Simulation summary

| compound | space group | method | computed E_gap [eV] |
|---|---|---|---|
| NbRuGe2 | #119 | WC | 0.00 |